Relaxed structures from a DFT study of the reaction CCl4(g) → CCl3* + Cl* (dissociative adsorption; CCl3 goes to the P atom and Cl to the In atom) at the two atoms of one dimer (bare In and bare P) on clean InP(001)-2×4 with mixed dimers

They can include metastable forms and reference structures, such as a clean host or a free molecule. Learned potentials proposed many of the starting structures, and made any amorphous part.

A slab (CCl4H24In50P50), relaxed in r2SCAN+rVV10 with the first 56 atoms held:
129
Lattice="16.6476 0 0 0 16.6476 0 0 0 27.5" pbc="T T F"
H 0.994 0 6
H 3.168 0 6
H 7.33 0 6
H 9.317 0 6
H 11.492 0 6
H 15.654 0 6
H 3.168 4.162 6
H 5.155 4.162 6
H 7.33 4.162 6
H 11.492 4.162 6
H 13.479 4.162 6
H 15.654 4.162 6
H 0.994 8.324 6
H 3.168 8.324 6
H 7.33 8.324 6
H 9.317 8.324 6
H 11.492 8.324 6
H 15.654 8.324 6
H 3.168 12.486 6
H 5.155 12.486 6
H 7.33 12.486 6
H 11.492 12.486 6
H 13.479 12.486 6
H 15.654 12.486 6
P 2.081 0 6.929
P 6.243 0 6.929
P 10.405 0 6.929
P 14.567 0 6.929
P 2.081 4.162 6.929
P 6.243 4.162 6.929
P 10.405 4.162 6.929
P 14.567 4.162 6.929
P 2.081 8.324 6.929
P 6.243 8.324 6.929
P 10.405 8.324 6.929
P 14.567 8.324 6.929
P 2.081 12.486 6.929
P 6.243 12.486 6.929
P 10.405 12.486 6.929
P 14.567 12.486 6.929
In 2.081 2.081 8.4
In 6.243 2.081 8.4
In 10.405 2.081 8.4
In 14.567 2.081 8.4
In 2.081 6.243 8.4
In 6.243 6.243 8.4
In 10.405 6.243 8.4
In 14.567 6.243 8.4
In 2.081 10.405 8.4
In 6.243 10.405 8.4
In 10.405 10.405 8.4
In 14.567 10.405 8.4
In 2.081 14.567 8.4
In 6.243 14.567 8.4
In 10.405 14.567 8.4
In 14.567 14.567 8.4
P 4.173 2.069 9.848
P 12.514 2.066 9.847
P 8.342 6.2 9.832
P 4.171 10.397 9.844
P 12.514 10.389 9.846
P 8.342 14.521 9.834
P 0.023 2.114 9.927
P 8.344 2.147 9.868
P 0.023 6.206 9.945
P 4.172 6.251 9.859
P 12.516 6.257 9.86
P 0.022 10.435 9.926
P 8.344 10.471 9.869
P 0.024 14.529 9.945
P 4.173 14.571 9.862
P 12.515 14.576 9.862
In 8.378 8.317 11.242
In 8.377 16.64 11.237
In 4.224 0.007 11.303
In 12.642 0.009 11.308
In 4.21 4.15 11.325
In 12.509 4.151 11.317
In 4.212 8.337 11.298
In 12.64 8.335 11.311
In 4.214 12.469 11.332
In 12.505 12.469 11.321
In 0.051 0.008 11.416
In 8.413 4.202 11.394
In 0.048 8.33 11.422
In 8.41 12.524 11.4
In 0.092 4.149 11.501
In 0.091 12.47 11.5
P 6.306 8.259 12.696
P 10.492 8.252 12.66
P 6.319 16.574 12.712
P 10.489 16.579 12.657
P 6.314 4.21 12.828
P 6.315 12.526 12.843
P 2.181 0.059 12.931
P 14.56 4.104 12.942
P 10.46 4.216 12.874
P 2.178 8.379 12.932
P 14.56 12.418 12.942
P 10.457 12.527 12.883
P 14.628 0.053 12.989
P 2.209 4.109 13.005
P 14.624 8.374 12.992
P 2.207 12.421 13.004
In 13.555 6.247 13.946
In 3.23 6.272 13.946
In 3.21 14.588 13.933
In 13.571 14.566 13.933
In 3.44 2.054 14.125
In 13.349 2.068 14.123
In 3.448 10.365 14.136
In 13.338 10.383 14.135
In 6.462 2.025 14.162
In 10.325 2.003 14.151
In 6.486 10.334 14.173
In 10.299 10.31 14.167
In 6.055 6.278 14.426
In 10.733 6.305 14.442
In 6.023 14.591 14.446
In 10.755 14.625 14.431
In 8.38 7.408 15.532
In 8.385 15.748 15.476
P 8.397 1.649 15.799
P 8.395 9.965 15.841
Cl 7.7 4.163 17.72
Cl 5.478 5.901 18.424
Cl 8.187 6.953 18.485
C 7.164 5.488 18.768
Cl 7.337 5.032 20.466

A slab (CCl4H24In50P50), relaxed in r2SCAN+rVV10 with the first 56 atoms held:
129
Lattice="16.6476 0 0 0 16.6476 0 0 0 27.5" pbc="T T F"
H 0.994 0 6
H 3.168 0 6
H 7.33 0 6
H 9.317 0 6
H 11.492 0 6
H 15.654 0 6
H 3.168 4.162 6
H 5.155 4.162 6
H 7.33 4.162 6
H 11.492 4.162 6
H 13.479 4.162 6
H 15.654 4.162 6
H 0.994 8.324 6
H 3.168 8.324 6
H 7.33 8.324 6
H 9.317 8.324 6
H 11.492 8.324 6
H 15.654 8.324 6
H 3.168 12.486 6
H 5.155 12.486 6
H 7.33 12.486 6
H 11.492 12.486 6
H 13.479 12.486 6
H 15.654 12.486 6
P 2.081 0 6.929
P 6.243 0 6.929
P 10.405 0 6.929
P 14.567 0 6.929
P 2.081 4.162 6.929
P 6.243 4.162 6.929
P 10.405 4.162 6.929
P 14.567 4.162 6.929
P 2.081 8.324 6.929
P 6.243 8.324 6.929
P 10.405 8.324 6.929
P 14.567 8.324 6.929
P 2.081 12.486 6.929
P 6.243 12.486 6.929
P 10.405 12.486 6.929
P 14.567 12.486 6.929
In 2.081 2.081 8.4
In 6.243 2.081 8.4
In 10.405 2.081 8.4
In 14.567 2.081 8.4
In 2.081 6.243 8.4
In 6.243 6.243 8.4
In 10.405 6.243 8.4
In 14.567 6.243 8.4
In 2.081 10.405 8.4
In 6.243 10.405 8.4
In 10.405 10.405 8.4
In 14.567 10.405 8.4
In 2.081 14.567 8.4
In 6.243 14.567 8.4
In 10.405 14.567 8.4
In 14.567 14.567 8.4
P 4.173 2.068 9.847
P 12.514 2.066 9.847
P 8.342 6.198 9.832
P 4.171 10.396 9.843
P 12.515 10.39 9.845
P 8.342 14.523 9.834
P 0.023 2.113 9.927
P 8.344 2.146 9.869
P 0.023 6.206 9.944
P 4.172 6.249 9.859
P 12.515 6.255 9.861
P 0.023 10.436 9.926
P 8.344 10.472 9.868
P 0.023 14.53 9.945
P 4.173 14.571 9.862
P 12.515 14.578 9.862
In 8.377 8.316 11.239
In 8.377 16.64 11.242
In 4.224 0.007 11.303
In 12.642 0.01 11.309
In 4.211 4.147 11.327
In 12.508 4.149 11.32
In 4.213 8.336 11.297
In 12.644 8.336 11.307
In 4.213 12.469 11.33
In 12.506 12.47 11.32
In 0.05 0.008 11.419
In 8.412 4.201 11.396
In 0.05 8.33 11.42
In 8.41 12.525 11.398
In 0.092 4.148 11.501
In 0.09 12.471 11.499
P 6.307 8.257 12.696
P 10.493 8.257 12.654
P 6.316 16.575 12.716
P 10.491 16.58 12.661
P 6.314 4.206 12.833
P 6.314 12.526 12.84
P 2.181 0.06 12.931
P 14.56 4.1 12.943
P 10.459 4.21 12.879
P 2.179 8.38 12.931
P 14.559 12.42 12.942
P 10.457 12.527 12.881
P 14.626 0.054 12.991
P 2.208 4.106 13.005
P 14.627 8.378 12.99
P 2.206 12.422 13.003
In 13.564 6.247 13.939
In 3.228 6.27 13.941
In 3.212 14.589 13.933
In 13.567 14.568 13.935
In 3.442 2.052 14.132
In 13.343 2.067 14.132
In 3.446 10.367 14.134
In 13.34 10.386 14.133
In 6.474 2.023 14.17
In 10.307 1.997 14.162
In 6.482 10.336 14.169
In 10.303 10.313 14.165
In 6.052 6.279 14.427
In 10.743 6.309 14.43
In 6.025 14.586 14.45
In 10.75 14.622 14.435
In 8.389 7.411 15.511
In 8.382 15.755 15.469
P 8.392 1.648 15.827
P 8.392 9.966 15.836
Cl 6.733 4.633 18.173
Cl 9.62 4.575 18.225
Cl 8.225 7.108 18.512
C 8.181 5.341 18.886
Cl 8.144 5.156 20.643

A slab (CCl4H24In50P50), relaxed in r2SCAN+rVV10 with the first 56 atoms held:
129
Lattice="16.6476 0 0 0 16.6476 0 0 0 27.5" pbc="T T F"
H 0.994 0 6
H 3.168 0 6
H 7.33 0 6
H 9.317 0 6
H 11.492 0 6
H 15.654 0 6
H 3.168 4.162 6
H 5.155 4.162 6
H 7.33 4.162 6
H 11.492 4.162 6
H 13.479 4.162 6
H 15.654 4.162 6
H 0.994 8.324 6
H 3.168 8.324 6
H 7.33 8.324 6
H 9.317 8.324 6
H 11.492 8.324 6
H 15.654 8.324 6
H 3.168 12.486 6
H 5.155 12.486 6
H 7.33 12.486 6
H 11.492 12.486 6
H 13.479 12.486 6
H 15.654 12.486 6
P 2.081 0 6.929
P 6.243 0 6.929
P 10.405 0 6.929
P 14.567 0 6.929
P 2.081 4.162 6.929
P 6.243 4.162 6.929
P 10.405 4.162 6.929
P 14.567 4.162 6.929
P 2.081 8.324 6.929
P 6.243 8.324 6.929
P 10.405 8.324 6.929
P 14.567 8.324 6.929
P 2.081 12.486 6.929
P 6.243 12.486 6.929
P 10.405 12.486 6.929
P 14.567 12.486 6.929
In 2.081 2.081 8.4
In 6.243 2.081 8.4
In 10.405 2.081 8.4
In 14.567 2.081 8.4
In 2.081 6.243 8.4
In 6.243 6.243 8.4
In 10.405 6.243 8.4
In 14.567 6.243 8.4
In 2.081 10.405 8.4
In 6.243 10.405 8.4
In 10.405 10.405 8.4
In 14.567 10.405 8.4
In 2.081 14.567 8.4
In 6.243 14.567 8.4
In 10.405 14.567 8.4
In 14.567 14.567 8.4
P 4.173 2.068 9.847
P 12.514 2.068 9.847
P 8.342 6.199 9.832
P 4.171 10.396 9.844
P 12.514 10.389 9.846
P 8.342 14.522 9.833
P 0.023 2.114 9.927
P 8.344 2.146 9.869
P 0.023 6.205 9.944
P 4.172 6.25 9.858
P 12.516 6.256 9.86
P 0.023 10.435 9.927
P 8.344 10.471 9.87
P 0.023 14.529 9.945
P 4.173 14.571 9.861
P 12.515 14.58 9.861
In 8.377 8.315 11.242
In 8.377 16.639 11.241
In 4.224 0.007 11.303
In 12.642 0.012 11.308
In 4.209 4.148 11.324
In 12.508 4.15 11.32
In 4.213 8.335 11.298
In 12.641 8.334 11.309
In 4.212 12.469 11.33
In 12.508 12.472 11.318
In 0.05 0.007 11.417
In 8.413 4.201 11.394
In 0.049 8.329 11.421
In 8.41 12.526 11.398
In 0.092 4.149 11.502
In 0.091 12.47 11.5
P 6.306 8.255 12.7
P 10.492 8.252 12.66
P 6.317 16.572 12.714
P 10.49 16.581 12.66
P 6.313 4.204 12.827
P 6.313 12.529 12.84
P 2.18 0.058 12.93
P 14.56 4.101 12.943
P 10.458 4.214 12.88
P 2.179 8.378 12.933
P 14.56 12.421 12.942
P 10.459 12.534 12.877
P 14.627 0.055 12.99
P 2.21 4.108 13.005
P 14.626 8.376 12.991
P 2.207 12.422 13.005
In 13.562 6.246 13.943
In 3.233 6.27 13.945
In 3.214 14.589 13.936
In 13.567 14.569 13.935
In 3.442 2.051 14.126
In 13.342 2.067 14.13
In 3.445 10.366 14.135
In 13.341 10.387 14.13
In 6.47 2.022 14.168
In 10.307 2 14.16
In 6.483 10.338 14.165
In 10.306 10.318 14.157
In 6.06 6.269 14.427
In 10.742 6.305 14.442
In 10.75 14.626 14.436
In 6.028 14.588 14.453
In 8.384 7.428 15.517
In 8.384 15.768 15.471
P 8.391 1.66 15.825
P 8.398 9.981 15.828
Cl 5.918 8.071 18.324
Cl 8.506 6.74 18.443
C 7.323 7.767 19.347
Cl 8.1 9.284 19.779
Cl 6.835 6.889 20.8
